Calculations on a surface Ru atom (bonded to H, 6 Al and 4 Ru; level with the adsorbate-free surface's top heavy atom; one of 2 alike) beside reacted SiH3 (split into SiH (on Ru) and 2 × H (on Ru)) on bare RuAl(110) (coverage 1.00 per nm²) with RPBE ΔSCF on r²SCAN+rVV10 geometries (remark: its lab check passed, but had no case like this; other products may be lower) yield a Ru 3d5/2 CLS relative to the substrate component of -0.05 eV.